DFT results

DFT-PBEsol run on LuGeTe [P4/nmm] finished: bulk modulus = 69 GPa
DFT-r2SCAN run on BeGaAlSe4 [No. 82] finished: lowest optical phonon at the zone centre (negative if imaginary) = 97.43 cm⁻¹, mean electronic relative permittivity = 6.084, long-wavelength refractive index (mean over directions) = 2.466, birefringence (extraordinary less ordinary index) = -0.001